Simulation summary

Calculations on hexagonal EuAuAs(11-20) surface (No. 194) (film 4.4 angstroms in thickness) with r2SCAN meta-GGA yield a N(E) within ~0.2 eV of EF of 1.464 states/eV per atom, a spin polarization near EF of 98.80 % and a maximum spin magnetic moment on a single atom of 6.875 μ_B. With DFT (PBEsol), we obtain for tetragonal CrCo5Al4 (No. 123) a N(E) within ~0.2 eV of EF of 0.594 states/eV per atom, a spin polarization near EF of 64.14 %, a polycrystalline shear modulus in the Voigt-Reuss-Hill approximation of 103.6 GPa, an E_Hill of 265.4 GPa, an elastic constant C11 of 298.8 GPa and an elastic constant C12 of 131.9 GPa. With DFT (PBEsol), we obtain for monoclinic Ca2Pd2Ga(100) surface (No. 15) (film 14.3 angstroms in thickness) a N(E) within ~0.2 eV of EF of 0.486 states/eV per atom. Calculations on a (010)-cut slab of gadolinium monosilicide (ca. 8 Å thick, outermost gadolinium exchanged for lanthanum) with r2SCAN meta-GGA yield a N(E) within ~0.2 eV of EF of 0.406 states/eV per atom, a spin polarization near EF of 10.82 % and a maximum spin magnetic moment on a single atom of 7.366 μ_B.